formula & space group & functional & result \\
\hline
AgBiCl4 & C2/c & r2SCAN+rVV10 & Ag 4d electron count per atom (filled states) 9.9; barycentre of the filled part of the Ag 4d band referenced to the valence band edge E$_v$ -1.54 eV; Bi 6s electron count per atom (filled states) 2.0; barycentre of the filled part of the Bi 6s band referenced to the valence band edge E$_v$ -9.52 eV; Bi 6p electron count per atom (filled states) 1.8; Cl 3p electron count per atom (filled states) 5.5 \\
Nb5RhIr4 & P4/mmm & r2SCAN meta-GGA & Nb 4d electron count per atom (filled states) 4.2; centroid of the occupied Nb 4d PDOS (E$_F$ = 0) -2.67 eV; Rh 4d electron count per atom (filled states) 8.2; centroid of the occupied Rh 4d PDOS (E$_F$ = 0) -2.91 eV; Ir 5d electron count per atom (filled states) 7.9; centroid of the occupied Ir 5d PDOS (E$_F$ = 0) -3.25 eV \\